Simulation summary

| Crystal | Case | Method | Remark | Result |
|---|---|---|---|---|
| hydroxylated m-HfO2(001) (7.6 bridging OH nm⁻²) | reaction O-H* + Hf(NMe2)4 → O-Hf(NMe2)3* + HNMe2 (first ligand exchange), slab model with a 1.06 nm² lateral cell | r²SCAN+rVV10 | this method missed its lab check on barriers; a barrierless path may exist; a lower path may exist; crowded by its periodic images | E_a from the adsorbed state 0.10 eV; E_TS relative to separated reactants -2.31 eV; barrier for the back reaction of the adsorbed products 0.34 eV |
| a-Si3N4 slab terminated by NH2 (4.3 nm⁻²) and NH (4.3 nm⁻²) | reaction N-H* + PH2(tBu) → N-PH(tBu)* + H2 (PH2(tBu) = (tert-butyl)phosphine), 1.16 nm² of surface per supercell | rev-vdW-DF2//r²SCAN+rVV10 | r2SCAN+rVV10 missed its lab check on barriers; its edge-sharing tetrahedra may be unusually reactive; one patch of a glass that a learned potential made; the slab has a lower form | activation barrier relative to the adsorbed state 2.18 eV; E_TS relative to the separated reactants 1.71 eV |
| Si0.5Ge0.5(100)(2×1) with one H per dimer atom | etch step (*Ge)2(*SiH)GeH + H2O2(g) → (*Ge)(*SiH)GeH(OH) + *Ge(OH) (H2O2 breaking the Ge-Ge back bond), periodic surface cell, 1.22 nm² in area | RPBE//r²SCAN+rVV10 | r2SCAN+rVV10 missed its lab check on barriers; a higher saddle may lie on the way; a lower path may exist; a structure isn't fully relaxed; one random arrangement of the alloy; other bonds change too; the etchant has already bound at the start; the saddle may be that of another motion | E_a from an intermediate 3.15 eV; transition state energy with respect to the separated reactants 0.83 eV |
| bare rutile-phase TiO2(110) slab | etch step SOCl2(g) → Cl (on 1 Ti) + SOCl (on 1 O and 1 Ti) (SOCl2 breaking its S-Cl bond), periodic surface cell, 1.15 nm² in area | HSE06-D3(BJ)//r²SCAN+rVV10 | not checked against measurements; sensitive to the slab's thickness | E_a from the adsorbed state 0.33 eV; transition state energy with respect to the separated reactants -0.77 eV; activation energy of the reverse reaction 1.54 eV; effective barrier, defined as the largest rise from any state to a later state 0.33 eV |